DFT results

Calculations on F_O in a-Ga2O3 (O position with first-shell Ga at 1.86, 1.86, 1.91 Å in the undefected host, E_F at the CB minimum, (1/2)F2 and (1/2)O2 as energy references) with DFT-r2SCAN (remark: a learned potential made the glass; not checked against measurements; one site in one model; includes a lasting rearrangement of the glass) yield a formation energy (charge -1) of 0.29 eV.

Calculations on self-trapped holes (a peroxide at charge +2) in amorphous In-Ga-Zn oxide (In:Ga:Zn = 4:1:1) (mean over sites at the top of the valence band, Fermi level at the conduction band minimum, against the perfect film) with HISS (remark: a learned potential made the glass; not checked against measurements, and a related check on crystals missed) yield a formation energy (charge +2) of 3.40 eV.

Calculations on the CCHCHCHCH ring adsorbed on Rh(111) with optB88-vdW//rev-vdW-DF2 (remark: the same calculation in rev-vdW-DF2 missed its lab check) yield a formation energy (against CH4(g) and H2(g)) of 4.90 eV.

With DFT-r2SCAN, we obtain for interstitial O in amorphous In-Zn oxide (In:Zn = 2:1) (at a site where it rests at charge 0 as a peroxide ion, with O bonded to Zn at 2.03 Å, In at 2.18 Å, Zn at 2.44 Å, and O bonded to Zn at 2.09 Å, In at 2.28 Å, In at 2.56 Å, Fermi level at the conduction band minimum, against ½O2) (remark: a learned potential made the glass; not checked against measurements, and a related check on crystals missed; one site in one model) a formation energy (charge 0) of 0.49 eV and a formation energy (charge -2) of -0.07 eV.

Calculations on SiF3 on Ru(0001) with rev-vdW-DF2 (remark: this method missed its lab check) yield a formation energy (against HF(g), SiH4(g) and H2(g)) of -4.95 eV.

With RPBE//rev-vdW-DF2, we obtain for Mo(HF)(NH)F* on the Mo/N-terminated β-Mo2N(001) surface (remark: the same calculation in rev-vdW-DF2 missed its lab check; some starts fell apart, so it may be short-lived) a formation energy (against Mo(s), HF(g), NH3(g) and H2(g)) of -0.84 eV.

With rev-vdW-DF2, we obtain for BHOC(CH3)(CHC(CH3)(O))/Mo(110) (remark: this method missed its lab check) a formation energy (against BH3(g), H2O(g), CH4(g) and H2(g)) of 0.74 eV.

Calculations on fluorine substituting for oxygen in amorphous gallium zinc oxide with Ga:Zn = 1:2 (former O site (4 × Zn, originally 1.96, 1.97, 1.99, 2.00 Å), E_F at CB edge, vs. 1/2 F2 and 1/2 O2) with DFT-HSE06 (remark: a learned potential made the glass; not checked against measurements; one site in one model) yield a formation energy (charge +1) of -0.40 eV and a formation energy (charge -1) of 0.37 eV.

With DD-PBE0, we obtain for fluorine substituting for oxygen in amorphous indium zinc oxide with In:Zn = 5:1 (O position with first-shell In at 2.04, 2.11, 2.15 Å in the undefected host, E_F at the CB minimum, (1/2)F2 and (1/2)O2 as energy references) (remark: a learned potential made the glass; not checked against measurements; one site in one model; includes a lasting rearrangement of the glass) a formation energy (charge -1) of 1.50 eV.

With HISS, we obtain for a substitutional nitrogen impurity (N_O) in amorphous In-Ga-Zn-O of composition In:Ga:Zn = 2:1:2 (O site with Zn–O = 1.96 Å and In–O = 2.10, 2.18, 2.33 Å before defect formation, E_F = E_CBM, chemical potentials from ½N2 and ½O2) (remark: a learned potential made the glass; not checked against measurements, and a related check on crystals missed; a single hole may be bound too weakly; one site in one model; may include the glass's own relaxation) a formation energy (charge 0) of 4.82 eV.

Calculations on nitrogen substituting for oxygen in amorphous indium gallium oxide with In:Ga = 3:1 (averaged over 3 sites with the defect anion coordinated by 2 In and 2 Ga, E_F at the CBM, referenced to ½N2 and ½O2) with DFT-HSE06 (remark: a learned potential made the glass; not checked against measurements, and a related check on crystals missed) yield a formation energy (charge -1) of 4.01 eV.

Calculations on BC on Ir(211) with r²SCAN+rVV10//rev-vdW-DF2 (remark: the same calculation in rev-vdW-DF2 missed its lab check) yield a formation energy (against BH3(g), CH4(g) and H2(g)) of -0.71 eV.

Calculations on a cyclo[CH(SiH)CHCHCHCH] adsorbate on Ni-terminated Ni2Si(100) in the δ phase (setting with b < a < c) with rev-vdW-DF2 (remark: this method missed its lab check) yield a formation energy (against SiH4(g), CH4(g) and H2(g)) of 3.39 eV.

With HISS, we obtain for a +2 charged peroxide defect (self-trapped holes) in amorphous InGaZnO4 with a low density of 5.24 g cm⁻³ (mean across valence-band-edge sites, ε_F at the CBM, defect-free film as reference) (remark: a learned potential made the glass; not checked against measurements, and a related check on crystals missed) a formation energy (charge +2) of 4.65 eV.

With rev-vdW-DF2, we obtain for WI on W(110) (remark: this method missed its lab check; a pose with a barely broken bond is lower; some starts fell apart, so it may be short-lived) a formation energy (against W(s), HI(g) and H2(g)) of -0.70 eV.

With rev-vdW-DF2, we obtain for CF2C(O)CHC(CF3)O on the Al-terminated (001) surface of θ-phase CuAl2 (remark: this method missed its lab check) a formation energy (against H2O(g), CH4(g), HF(g) and H2(g)) of 6.24 eV.

With DFT-r2SCAN, we obtain for interstitial F in amorphous In-Ga-Zn oxide (In:Ga:Zn = 3:2:1) (mean over sites, Fermi level at the conduction band minimum, against ½F2) (remark: a learned potential made the glass; not checked against measurements) a formation energy (charge -1) of -2.99 eV.

Calculations on F interstitial in an amorphous Ga-Zn mixed oxide (Ga:Zn = 5:1 by moles of metal) (fluoride site in the -1 state, F bound to 2 Ga (1.96, 2.00 Å), E_F at the CB edge, ref. ½F2) with HSE06 (relaxed in HSE06) (remark: a learned potential made the glass; not checked against measurements; one site in one model) yield a formation energy (charge -1) of -3.65 eV.

Calculations on Al(C2H5)3Br adsorbed on Al-terminated Al3Ti(110) with RPBE//rev-vdW-DF2 (remark: the same calculation in rev-vdW-DF2 missed its lab check) yield a formation energy (against Al(s), HBr(g), CH4(g) and H2(g)) of 3.75 eV.

With DFT-HSE06, we obtain for F interstitial in amorphous In-Ga-Zn-O (In:Ga:Zn = 5:1:6) (fluoride site at q = -1, bond lengths F–Zn 1.99 Å and F–In 2.06 Å, E_F at the CBM, referenced to ½F2) (remark: a learned potential made the glass; not checked against measurements; one site in one model) a formation energy (charge -1) of -2.87 eV.

Calculations on one added water molecule (whole or as two hydroxyls) in amorphous In-Ga oxide (In:Ga = 2:1) (at a site beside a void where it rests at charge 0 as two hydroxyls, with O bonded to Ga at 2.00 Å, In at 2.18 Å, In at 2.24 Å, and O bonded to In at 2.27 Å, In at 2.27 Å, In at 2.39 Å, Fermi level at the conduction band minimum, against water vapour) with DFT-r2SCAN (remark: a learned potential made the glass; not checked against measurements, and a related check on crystals missed; without dispersion; one site in one model) yield a formation energy (charge 0) of -0.99 eV.

With r²SCAN+rVV10//rev-vdW-DF2, we obtain for CH3C(C)CCH3 adsorbed on Ru/Si-terminated CsCl-type RuSi(110) (remark: the same calculation in rev-vdW-DF2 missed its lab check) a formation energy (against CH4(g) and H2(g)) of 5.33 eV.

With r²SCAN+rVV10//rev-vdW-DF2, we obtain for Al/Sc-terminated Al3Sc(111) with adsorbed CH3CH2CH (remark: the same calculation in rev-vdW-DF2 missed its lab check) a formation energy (against CH4(g) and H2(g)) of 1.72 eV.

Calculations on cyclo[C(CH2CH3)(SiH2)CHCHCHCH] adsorbate on the Si-terminated (111) surface of CoSi2 with optB88-vdW//rev-vdW-DF2 (remark: the same calculation in rev-vdW-DF2 missed its lab check) yield a formation energy (against CH4(g), SiH4(g) and H2(g)) of 6.07 eV.